DFT results

evGW0@PBEsol predicts that K2 Mg2 P1 Sb1 in No. 99 has a calculated minimum vertical band gap of 2.174 eV. r2SCAN+D3(BJ) gives In3 Na1 P2 Te2 in No. 115 (keeping the NaIn3P2Se2 lattice) a calculated minimum vertical band gap of 1.355 eV.